Computed values

Calculations on the reaction OctPO3H2 → C8H18O3P* + H* (by O-H scission; OctPO3H2 = octylphosphonic acid) on amorphous HfO₂ with 6.7 OH per 100 Å² of surface (2.39 nm² periodic slab model) with r²SCAN+rVV10 (remark: one patch of a glass that a learned potential made) yield a net Bader charge of the reacting Hf atom at the TS of 2.77 e and a net Bader charge of the reacting H atom at the TS of 0.64 e.